DFT results

Q: What does RPBE//r2SCAN+rVV10 give for the reaction O-H* + O-Ti(NMe2)3* → (O)2Ti(NMe2)2* + HNMe2 (later ligand exchange; following O-H* + Ti(NMe2)4 → O-Ti(NMe2)3* + HNMe2; the grafted Ti is bonded to one O of the surface) on Si(100)-2×1 saturated with coadsorbed OH and H (one pair per dimer, all OH on one side of the row) (1.18 nm² cell) (remark: not checked against measurements; may be largely strain)?
A: The reaction energy (to the separated products) is -0.65 eV, the reaction energy (to the adsorbed products, before desorption) is -0.18 eV and the desorption energy of the gaseous product is -0.47 eV.

Task: estimate the r2SCAN+rVV10//rev-vdW-DF2 result for Ni(CH<sub>2</sub>CHCH<sub>2</sub>)<sub>2</sub>(ads) → Ni(CH<sub>2</sub>CHCH<sub>2</sub>)(ads) + CH<sub>2</sub>CHCH<sub>2</sub>(ads) on Ni<sub>2</sub>Al<sub>3</sub>(10-11) with Al termination (remark: this method puts whole depositions too far uphill).
Answer: reaction energy (each species adsorbed separately) -0.94 eV

Q: What does optB88-vdW//rev-vdW-DF2 give for the bond scission of adsorbed CH<sub>3</sub>CH<sub>2</sub>CH<sub>2</sub>CH<sub>3</sub> that gives CH<sub>3</sub>CH<sub>2</sub>CH<sub>2</sub>CH<sub>2</sub>* and H* on rhodium (100) (remark: not checked against measurements)?
A: The reaction energy (each species adsorbed separately) is 0.04 eV.

Task: estimate the HSE06-D3(BJ)//r2SCAN+rVV10 result for the etch step Cl2(g) → 2 Cl (each on 1 Ge) (Cl2 breaking its Cl-Cl bond) on bare Ge(111), with adatoms and rest atoms (2×2) (1.66 nm² cell) (remark: not checked against measurements).
Answer: reaction energy (from the separated reactants to the product) -4.12 eV

Q: What does optB88-vdW//rev-vdW-DF2 give for the reaction Cu(cyclo[CCHCHCHCH])(P(CH3)3)* → Cu(P(CH3)3)* + cyclo[CCHCHCHCH]* on Al-terminated θ-CuAl2(001) (remark: this method puts whole depositions too far uphill)?
A: The reaction energy (each species adsorbed separately) is -0.71 eV.

Task: estimate the r2SCAN+rVV10 result for the reaction O-H* + O-Ga(OH)2* → (O)2Ga(OH)* + H2O (condensation; following O-H* + GaMe3 → O-GaMe2* + CH4 and then O-GaMe2* + H2O → O-GaMe(OH)* + CH4 and then O-GaMe(OH)* + H2O → O-Ga(OH)2* + CH4; the grafted Ga is bonded to one O and one OH of the surface) on (0001) surface of α-Al<sub>2</sub>O<sub>3</sub>, hydroxylated with 15.3 bridging OH per nm² (1.37 nm² cell) (remark: not checked against measurements).
Answer: reaction energy (to the separated products) 1.27 eV, reaction energy (to the separated products, at the best site found) 0.36 eV, reaction energy (to the adsorbed products, before desorption) 0.34 eV and desorption energy of the gaseous product 0.94 eV

Task: estimate the RPBE//rev-vdW-DF2 result for NiCl<sub>2</sub>* + B* → NiCl* + BCl* on Ni(111) (remark: this method puts whole depositions too far uphill).
Answer: reaction energy (each species adsorbed separately) -0.71 eV

Task: estimate the rev-vdW-DF2 result for CH<sub>3</sub>CH(CH<sub>2</sub>)N* → CH<sub>3</sub>CH(CH)N* + H* on Co/Si-terminated CoSi<sub>2</sub>(110) (remark: not checked against measurements).
Answer: reaction energy (each species adsorbed separately) 0.05 eV